In2AlP3 (space group I-4m2) by HSE06 => calculated direct gap E_g^dir 2.10 eV